Within r2SCAN ΔSCF on r2SCAN+rVV10 geometries, a surface Ga atom (bonded to 4 O, and to Cl of the adsorbate; 2.0 Å below the adsorbate-free surface's top heavy atom) beside intact adsorbed AlCl3 on amorphous InGaZnO4 with 6.9 OH per nm² (coverage 0.86 per nm²) (remark: its lab check passed, but had no case like this; one small patch, and a learned potential made the glass; the surface is metastable, as it has a lower form; its calibration, in a metal, may not carry over; a bond of the surface opens) is found to have a core-level Ga 2p3/2 binding energy (from the vacuum level of the adsorbate-free surface, calibrated to one measured line) of 1122.75 eV.